Within LDA, rock-salt CsF (space group #225) is found to have a directional harmonic mean hole mass ⟨1/mh*⟩⁻¹ of 1.571 m₀.
Within WC, Mg5Cd3Se8 (space group #16) is found to have a formation energy per atom of -1.0 eV atom⁻¹.